LAK on r2SCAN geometries gives an O atom (bonded to 1 In, 1 Ga and 1 Zn; 3.44 Å from the defect) at an O vacancy holding one H (charge +1; as H on metal; the missing O was bonded to 1 Ga and 2 Zn; nearest metals Ga at 1.7 Å, Zn at 1.8 Å, Zn at 2.4 Å, Zn at 3.3 Å and Zn at 3.4 Å) in reduced-density amorphous InGaZnO₄ (ρ = 5.53 g cm⁻³) (remark: such values missed their lab check; a learned potential made the glass) a ¹⁷O quadrupolar coupling constant C_Q of 5.29 MHz.